[rev-vdW-DF2//r2SCAN+rVV10] SiO2 (amorphous, OH surface density 4.1/nm²), etch step (*O)3SiF + HCl(g) + NH3(g) → (*O)2SiClF + *OH + NH3(g) (HCl breaking the Si-O back bond, with NH3 as the proton's relay), at the Si that starts bonded to F at 1.58, O at 1.60, O at 1.61 and O at 1.63 Å, whose 1.63 Å bond breaks, 1.45 nm² cell (remark: r2SCAN+rVV10 missed its lab check on barriers; a higher saddle may lie on the way; one patch of a glass that a learned potential made; one site of one small amorphous model; the reference surface relaxed to a lower form; the saddle covers only a later part of the step; the surface is metastable, as it has a lower form): relative TS energy (separated reactants = 0) = -0.27 eV
[r2SCAN+rVV10] chlorine-terminated m-HfO2(-111) with a Cl surface density of 9.2 nm⁻², reaction Hf(OH)* + Cl* + H2O(g) → Hf(OH)2* + HCl(g) at a top Hf atom (originally bonded to 4 O and 3 Cl), 1.31 nm² cell (remark: not checked against measurements; a state may be metastable; includes the strain of a crowded layer; may include a rearrangement of the surface): energy change on ligand uptake = -0.23 eV
[binary-encounter-Bethe (BEB) theory on Hartree-Fock orbitals with an ωB97M-V threshold] gaseous SiF3(O2CH), name: trifluoro(formato)silane (remark: this method missed its lab check): maximum total ionisation cross section by electron impact = 8.74 Å²
[r2SCAN+rVV10] ZrCl4 on the α-Al2O3(1-102) facet, hydroxylated with 4.1 terminal and 4.1 bridging OH per nm², coverage 0.82 per nm², intact (remark: a bond of the surface opens): surface deformation energy = 2.78 eV, adsorbate distortion energy = 3.24 eV, interaction energy of adsorbate and substrate frozen in their adsorbed geometries = -9.45 eV, change in nonlocal dispersion energy on adsorption = -0.70 eV, zero-point energy change upon adsorption (ΔZPE) = 0.05 eV, largest harmonic wavenumber of the adsorbed species = 416 cm⁻¹
[harmonic transition-state theory on rev-vdW-DF2] *MoO2Cl2 → *MoO2Cl + *Cl on Mo(110) predosed with aluminum to 14.3 atoms nm⁻², 1.12 nm² cell (remark: this method missed its lab check on clean surfaces' barriers; it may split as it lands; may be too fast, as any rise to the separated fragments isn't counted): base-10 logarithm of the forward reaction rate constant in s⁻¹ at 200 °C = 10.5, base-10 logarithm of the forward reaction rate constant in s⁻¹ at 300 °C = 10.9, base-10 logarithm of the forward reaction rate constant in s⁻¹ at 400 °C = 11.2
[RPBE ΔSCF on r2SCAN+rVV10 geometries] Ir(111) surface with a 1/4 ML (2×2) oxygen overlayer in fcc hollow sites, C atom (in C7H9; bonded to H and 2 C, and to Ir of the surface; one of 2 alike) of the adsorbed product of the step Ru(EtCp)2 → Ru(EtCp)* + EtCp*, coverage 0.98 per nm² (remark: not checked against measurements; the product may have lower forms): core-level C 1s binding-energy shift (relative to C bonded to H, 2 C and Ru in gaseous Ru(EtCp)2, the lower in binding energy of 2 such, after adding the adsorbate-free surface's work function) = -0.51 eV
[r2SCAN+rVV10] slab of Si(111) in which every first-layer atom is bonded to one OH, etch step (*Si)3Si(OH) + H2O(g) + H2O(g) → (*Si)2Si(OH)2 + *SiH + H2O(g) (H2O breaking the Si-Si back bond, with a second H2O as the proton's relay), 1.15 nm² cell (remark: the saddle covers only a later part of the step): Si-O distance at the transition state (a bond that the reaction forms) = 1.73 Å, O-H distance at the transition state (a bond that the reaction forms) = 1.00 Å, Si-H distance at the transition state (a bond that the reaction forms) = 1.88 Å, O-H distance at the TS (shorter of the two bonds cleaved) = 1.35 angstrom, O···H distance in the TS, longer of the two bonds that break = 3.62 angstrom, TS bond distance of the Si–Si bond cleaved in the reaction = 2.79 angstrom
[DD-PBE0 on HSE06 geometries] 4H-SiC, chlorine-carbon pair (ClC–CSi), 4H polytype, charge 0, spin 1/2, on the hexagonal site of C and the quasi-cubic site of Si, about Cs symmetry, nucleus: Si with 4 C at 1.88 to 1.91 Å and 1 Si at 2.65 Å, 2.65 Å from the atom with the most spin, mean of 2 alike: integrated spin magnetization in the atom's Voronoi volume = 0.056 electrons
[r2SCAN] amorphous Ga-Zn oxide (Ga:Zn = 1:5), O atom (bonded to 1 Ga and 3 Zn at 1.86 to 2.16 Å), defect-free, quenched sample 6 (remark: such values missed their lab check; a learned potential made the glass): ¹⁷O quadrupolar coupling constant C_Q = 2.63 MHz, electric field gradient asymmetry parameter = 0.85